- W3Mo4 in C2/m: GGA-PBEsol density of states within about 0.2 eV of the Fermi energy 0.565 states/eV per atom
- AlCu, slab model of the (11-20) surface, ~8 Å thick ({110} of the parent cubic lattice), outermost Cu replaced by Pt: r²SCAN (remark: doubtful) density of states within about 0.2 eV of the Fermi energy 0.335 states/eV per atom
- LuScS2 in P4/mmm: r²SCAN density of states within about 0.4 eV of the Fermi energy 0.463 states/eV per atom, ω_max(Γ) of the simulation cell 320.7 cm⁻¹, ΔE_mix vs. Fm-3m ScS and Fm-3m LuS 2.781 meV atom⁻¹
- In5N2As3 in R3m: GGA-PBEsol (remark: without LO-TO splitting) top zone-centre optical mode 496 cm⁻¹
- C15 ScAl2: GGA-PBEsol atomic volume 17.8 Å³/atom
- (100) ordered InTe0.5S0.5 surface in Pmn2_1, 4.3 Å slab: GGA-PBEsol electron affinity χ 4.33 eV
- SiZrO4 in I-4m2, titanium atom occupying a zirconium lattice site, 1 in every 5, with -3.6% equibiaxial strain parallel to (001) in the ordered crystal's frame: GGA-PBE substitution energy E_sub 0.24 eV
- AlNbO4 in Cmmm: HSE calculated direct gap Eg,dir 2.869 eV